Simulation summary

Q: What does HSE06 on r²SCAN+rVV10 geometries give for La/Ta co-substituted Pca2₁ Hf0.5Zr0.5O2 (La on 6.25% of cation sites, Ta on 6.25% of cation sites) ((001) film at 0% biaxial strain, one quasi-random Hf14Zr14La2Ta2O64 cell, uniform polarization reversal through the tetragonal structure)?
A: The calculated band gap E_g (at the transition state) is 5.48 eV.

Q: What does LAK on r²SCAN+rVV10 geometries give for HfS2(P-3m1):Re_Hf 11.1%, 1.7×10²¹ cm⁻³ (bulk layered crystal, periodic array of neutral dopants, at the undoped r2SCAN+rVV10 lattice, no spin-orbit coupling) (remark: not checked against measurements)?
A: The v_doped/v_undoped (conduction band velocity, supercell folding corrected, at the filling level for one electron per dopant) is 0.96, the fraction of spectral weight remaining in the unfolded conduction band at the one-electron-per-dopant filling level is 79 %, the site-projected CB weight on Re (at the filling level for 1 electron/dopant) is 19 % and the projected weight of the undoped conduction band on the atom to be replaced, at the level one electron per dopant would reach is 8.4 %.

Task: estimate the r²SCAN+rVV10 result for the etch step *SnBr + HBr(g) → *SnBr-Br + H (on 1 O) (HBr splitting its H-Br bond; once the site has reacted with 1 HBr) on pristine rutile SnO2(110) (1.29 nm² cell) (remark: sensitive to the slab's thickness; the saddle covers only a later part of the step).
Answer: Sn-Br distance at the transition state (a bond that the reaction forms) 2.86 Å, scissile Br–H bond length in the transition structure 1.55 Å and lower bound on the imaginary frequency of the transition state 336 cm^-1

Task: estimate the r²SCAN+rVV10 result for a neutral As atom on N's site in clean GaN(000-1) with a 2×2 Ga-adatom reconstruction (1.05 nm² cell).
Answer: Bader charge of the As atom (in the top atomic layer (a site that bears an adatom)) -0.85 e, Bader charge of the As atom (in the top atomic layer (a threefold site)) -0.73 e, net Bader charge on the As atom in the third atomic layer -0.99 e and q_Bader(As), fifth atomic layer -1.01 e

Q: What does PBEsol ΔSCF on r²SCAN+rVV10 geometries give for an N atom (bonded to 2 H and N, and to Zn of the surface; donating an H bond to O; one of 2 alike) of intact adsorbed N2H4 on hydroxylated wurtzite ZnO(0001), with 5.6 bridging OH per nm² (coverage 0.92 per nm²) (remark: the slab has an unscreened polarization field; the slab's own field lowers the top's lines by roughly 0.2 eV against the substrate's; a bond of the surface opens)?
A: The binding energy E_b of the nitrogen 1s level with respect to the vacuum level of the surface without adsorbates (calibrated to one measured line) is 404.19 eV.

Task: estimate the r²SCAN result for Mo on Al's site in wurtzite AlN in P63mc (charge -1, 4 unpaired electrons).
Answer: distance between Mo and its nearest N neighbour 2.07 Å, 2nd shortest Mo-N interatomic distance around Mo 2.11 Å and Mo–N distance (3rd to 4th nearest N atoms) 2.18 Å

Task: estimate the r²SCAN+rVV10 result for a C atom (in CH3O; bonded to 3 H and O) of reacted Si(nPr)(OMe)3 (split into C5H13O2Si (on W) and CH3O (on W)) on bare W(110) surface (coverage 0.67 per nm²) (remark: other products may be lower).
Answer: length of the shortest carbon–hydrogen bond 1.09 Å, d_max(C–H) 1.10 Å, d(C–O) 1.41 Å and height h above the top non-H atom of the adsorbate-free slab 3.1 Å

Task: estimate the one-shot HSE06 on r²SCAN+rVV10 orbitals and geometries result for a free-standing β-Ga2O3 (100) slab (C2/m phase) with 6 cation layers (indexed on a 12.2 × 3.0 × 5.8 Å cell, 2×1 cell, bare, doped with 2 Mg for Ga and 1 O vacancy per 35 Å² cell, dopants in the outermost cation layer) (remark: not checked against measurements).
Answer: solution energy (taking up rock-salt MgO and giving off β-Ga2O3) 0.600 eV per Mg

Task: estimate the HSE06 + transition-state theory with a kT/h prefactor result for V_O near the a-Hf0.5Zr0.5O2/a-SiO2 interface (5.4 Å into the amorphous SiO2 from interface 1, total charge 0, reaction: Si-Si + H2 → Si-H + H-Si) (remark: one path at one site in one model; not checked against measurements).
Answer: log10 of the zero-point-energy-corrected forward reaction frequency in Hz (s⁻¹) at 125 °C -31.0 and log10 of the zero-point-energy-corrected forward reaction frequency in Hz (s⁻¹) at 400 °C -12.9

Q: What does r²SCAN give for an In atom (bonded to 6 O and 1 H; to 6 O without the defect; 2.07 Å from the defect) at an O vacancy holding two H (charge 0; as two H on metals; the missing O was bonded to 2 In and 2 Zn; nearest metals Zn at 2.0 Å, In at 2.1 Å, Zn at 2.5 Å, In at 2.7 Å and In at 3.4 Å) in amorphous In-Zn oxide (In:Zn = 1:1) (remark: such values missed their lab check, which had only other elements; a learned potential made the glass; the structure isn't a minimum in HSE06)?
A: The C_Q (e²qQ/h) of ¹¹⁵In is -229 MHz and the asymmetry parameter η of the electric field gradient tensor is 0.88.

Task: estimate the G0W0@ωB97X-D3(BJ)//ωB97X-D3(BJ) result for gaseous TiCl3(OPh) (name: trichloro(phenoxo)titanium) (remark: not checked against measurements).
Answer: BE of occupied level 7 (levels counted from the highest, degeneracies grouped) 12.5 eV, BE of occupied level 8 (levels counted from the highest, degeneracies grouped) 12.7 eV, BE of occupied level 9 (levels counted from the highest, degeneracies grouped) 12.8 eV, BE of occupied level 10 (levels counted from the highest, degeneracies grouped) 12.9 eV, BE of occupied level 11 (levels counted from the highest, degeneracies grouped) 13.1 eV and BE of occupied level 12 (levels counted from the highest, degeneracies grouped) 13.3 eV

Q: What does PBE0-D3(BJ)//ωB97X-D3(BJ) give for the reactant complex of the gas-phase abstraction Ru(CH2CHCH2)2(cod) + CH3 → Ru(cyclo[CH2CH2CHCHCH2CHCHCH])(CH2CHCH2)2 + CH4 (doublet; cod: 1,5-cyclooctadiene) (remark: not checked against measurements)?
A: The 298 K enthalpy referenced to the isolated reactants is -3.7 kJ/mol.

Task: estimate the harmonic transition-state theory on RPBE//rev-vdW-DF2 result for the reaction Si2Cl6* → SiCl2SiCl3* + Cl* on Si-terminated C54-TiSi2(111) precovered with 3.7 CH3CH(CH3)O per nm² (1.36 nm² cell) (remark: the surface itself rearranges; the barrier may be too low, as DFT didn't follow the whole path; may be too fast, as any rise to the separated fragments isn't counted; the reactant is unbound in this method, so this means little).
Answer: log10 of the forward rate constant in s⁻¹ at 200 °C 1.2, log10 of the forward rate constant in s⁻¹ at 300 °C 3.3 and log10 of the forward rate constant in s⁻¹ at 400 °C 4.8

Task: estimate the HSE06 on r²SCAN geometries result for an O atom (bonded to 2 Ga and 2 Zn; to 1 Ga and 2 Zn without the defect; 2.85 Å from the defect) at an O vacancy holding one H (charge -1; as H on metal; the missing O was bonded to 2 Ga and 2 Zn; nearest metals Ga at 1.8 Å, Zn at 2.2 Å, Ga at 2.4 Å, Zn at 3.3 Å and Ga at 3.6 Å) in amorphous In-Ga-Zn oxide (In:Ga:Zn = 1:3:2) (remark: such values missed their lab check; a learned potential made the glass; metals trap two of the electrons, and in HSE06 such forms are almost never as stable as charge +1).
Answer: ¹⁷O quadrupole coupling C_Q (eQV_zz/h) 1.25 MHz

Task: estimate the r²SCAN on HSE06 geometries result for the Mn_Ga-F_i complex in Ga1 N1 (charge +2, spin 1/2, about Cs symmetry, nucleus: N with 1 Mn at 1.56 Å and 1 Ga at 2.03 Å, 1.56 Å from the atom with the most spin) (remark: may be spin-contaminated).
Answer: quadrupolar coupling constant C_Q for nitrogen-14 4.05 MHz and net unpaired spin inside the atomic Voronoi polyhedron -0.309 electrons

Q: What does optB88-vdW on rev-vdW-DF2 geometries give for an ordered monolayer of the thiol C18H38S (R-SH → RS* + ½ H2, R = octadecyl) on clean titanium (0001) surface (5.39 molecules per nm², 2 per cell) (remark: not checked against measurements; r2SCAN+rVV10's magnetism here may be an artefact; without spin, though the layer may be magnetic)?
A: The ΔE_rxn per molecule (vs uncoated surface + gas, negative if favourable) is -4.89 eV.

Task: estimate the LAK with a full core hole on r²SCAN geometries result for an O atom (neighbours Ga at 1.94 Å (which has 4 O), Ga at 1.96 Å (4 O), Ga at 1.99 Å (4 O)) in a-Ga-Zn-O (cation ratio Ga:Zn = 2:1) (defect-free, quenched sample 3, 1 eV broadening, energy scale calibrated to ZnO's measured peak) (remark: not checked against measurements; a learned potential made the glass).
Answer: σ_peak (O K-edge absorption, 1st of 2 peaks) 1.58 Mb and O K-edge XAS intensity at the top of peak 2 of 2 (as a cross section) 0.80 Mb

Q: What does r²SCAN+rVV10 give for a single Ru adatom on Co(0001) covered by one pseudomorphic Cu layer (remark: not checked against measurements; the added element's arrangement is assumed)?
A: The adatom migration barrier for hopping in the most favourable direction is 0.028 eV.

Task: estimate the HSE06 result for a regular Si-Si bond with added N near the interface of SiO2 on Si(001) (model 2) (1.9 Å into the Si from interface 1) (remark: one site in one model; the defect moves or rebonds away from this site; not checked against measurements).
Answer: binding energy with respect to atomic N (positive = exothermic binding), q = +1 → +1 7.94 eV, energy gained on binding a free nitrogen atom when the Fermi level lies at the valence band maximum of silicon 6.60 eV and dissociation energy to release a free N atom with the Fermi level at midgap of Si (positive if bound) 6.04 eV

Task: estimate the HSE06 on r²SCAN+rVV10 geometries result for antipolar orthorhombic (Pbca) ZrO2 with Se on 1.56% of the anion sites (stress-free, Zr32O63Se cell) (remark: not checked against measurements).
Answer: calculated band gap E_g (counting any defect levels) 3.98 eV

Q: What does transition-state theory on r²SCAN+rVV10 give for the reaction Si-CH3 + CH3OH → Si-OCH3 + CH4 of one molecule with one Si-CH3 bond in Si30C10O55H30 model of organosilicate glass (SiCOH) with a methyl-to-silicon ratio of 1:3 (at one 1.83 Å bond picked for a low transition state, with the attacked Si bonded to 3 O and 1 C, and the leaving C to 3 H and 1 Si at angles of 108°, 112° and 113° to the bond) (remark: not checked against measurements; the glass is a bond-switching model; no tunnelling or back reaction)?
A: The pre-exponential factor including the ZPE term at 900 °C (log10 of the value in s⁻¹) is 12.2.

Q: What does rev-vdW-DF2 with HSE06 band edges give for interstitial Na in GaAlSb2 in P-4m2 (an ordered alloy, with the pure elements as reservoirs) (remark: a lower state may be missing; not checked against measurements)?
A: The energy of defect formation with the Fermi level at the gap centre is 0.22 eV and the thermodynamically stable charge state at E_F = E_VBM + E_g/2 is 1 e.

Q: What does ωB97X-D3(BJ) give for gaseous TiH(iPr)3 (name: hydridotriisopropyltitanium)?
A: The zero-point energy correction is 7.711 eV.

Task: estimate the LDA result for a bilayer of GaSe-type GaInS2 (S-Ga-In-S from the bottom) on HfSe2 sliding from AbC AbbA to AbC BccB stacking (sites lettered from the bottom, anions in capitals, strained to a common lattice) (remark: not checked against measurements).
Answer: peak interlayer shear stress (out of AbC AbbA stacking) 582 MPa

Q: What does PBE0-D3(BJ) on r²SCAN+rVV10 geometries give for the reaction Si-Si + H2 → Si-H + H-Si of one molecule with one Si-Si bond in SiOₓ glass (x = 1.5, simulated as Si44O66) (at one 2.34 Å bond picked as typical, with the attacked Si bonded to 2 O and 2 Si, and the leaving Si to 4 Si at angles of 96°, 97° and 104° to the bond) (remark: the same calculation in r2SCAN+rVV10 missed its lab check on reaction energies; the glass is a bond-switching model)?
A: The reaction energy ΔE referenced to the isolated molecule and the bare glass, negative if favorable is 0.45 eV.

Task: estimate the r²SCAN+rVV10 result for Sr single atom + V_Te(top) + V_Te(bottom), same column, in free-standing 1H-MoTe2 monolayer (at the transition state for passing through).
Answer: energy cost of deforming the sheet 1.98 eV

Q: What does r²SCAN on r²SCAN+rVV10 geometries give for an O atom (bonded to C, and to Hf of the surface; accepting an H bond from N) of intact adsorbed CO2 on aminated monoclinic HfO2(001) (bridging NH2: 3.8 nm⁻², bridging OH: 3.8 nm⁻²) (coverage 0.95 per nm²) (remark: the surface is metastable, as it has a lower form; at best metastable, as a reacted form is lower)?
A: The O Bader charge (ground state) is -1.24 e, the O Bader charge (core-hole state, incl. hole charge) is -0.71 e and the Bader electron gain ΔN of the adsorbate in response to core ionization (overestimates the transferred charge) is 0.33.

Q: What does GGA-PBEsol give for the band of the Hf-O stretch of O bonded to Hf and Si (mixed with the Si-O stretch of O bonded to Hf and Si; one mode per cell) at the reacting site after the step Hf-O-H* + SiMe3(NMe2) → Hf-O-SiMe3* + HNMe2 (earlier: HfCl4 binds at O-H and loses Cl as HCl, then H2O replaces the grafted group's Cl with OH, releasing HCl (three times)) on α-cristobalite SiO2(101) with 4.9 single silanols per nm² (1.6 nm² cell) (remark: not checked against measurements; another conformer than in r2SCAN+rVV10; a dipole slope is far from the other methods'; the product may have lower forms)?
A: The out-of-plane IR intensity per cell is 25 km/mol.

Task: estimate the rev-vdW-DF2 result for the reaction Ti(N(CH3)2)3(Cp)* → Ti(N(CH3)2)2(Cp)* + N(CH3)2* on Si-terminated TiSi(210) (axes b < c < a) (remark: this method missed its lab check).
Answer: reaction barrier measured from the adsorbed reactant 0.62 eV and transition-state level on the energy profile, with the gas-phase reactant as zero -0.56 eV

Task: estimate the RPBE on rescaled r²SCAN geometries result for a free-standing (110) nanofilm (thickness 1.14 nm) of tetragonal Si2 W1 in I4/mmm (5 atomic layers, with 5.6 F atoms/nm² adsorbed in an ordered layer on the top face) (remark: this method missed its lab check on elements' work functions).
Answer: (Φ_top + Φ_bottom)/2 5.07 eV

Q: What does r²SCAN give for tetragonal Al1 Ti1 in P4/mmm (L10 structure, in uniaxial strain normal to (001), lateral lattice held) (remark: run without spin, though a magnetic state lies lower at the highest stress; past the first instability in r2SCAN)?
A: The lowest phonon frequency at 6% tensile strain (small-supercell wavevectors, translational modes excluded, negative if imaginary) is -1.25 THz, the lowest phonon frequency at 12% tensile strain (small-supercell wavevectors, translational modes excluded, negative if imaginary) is -2.27 THz, the lowest phonon frequency at 18% tensile strain (small-supercell wavevectors, translational modes excluded, negative if imaginary) is -1.55 THz and the lowest phonon frequency at 30% tensile strain (small-supercell wavevectors, translational modes excluded, negative if imaginary) is -2.06 THz.

Q: What does RPBE ΔSCF on r²SCAN+rVV10 geometries give for a surface Pt atom (bonded to 9 Pt, and to C of the adsorbate; 0.2 Å above the adsorbate-free surface's top heavy atom) beside the adsorbed product of the step InMe3 → InMe2* + Me* on bare Pt(111) surface (coverage 0.94 per nm²) (remark: its lab check passed, but had no case like this; the program warned about the relaxation's electronic state; the product may have lower forms)?
A: The binding energy of the Pt 4f7/2 photoemission line (zero at the Fermi level, calibrated using one measured line) is 71.45 eV and the Pt 4f7/2 BE shift from the substrate signal is 0.39 eV.